orthorhombic Nb2RuSi (#65) | r2SCAN | V/N 15.6 Å3/atom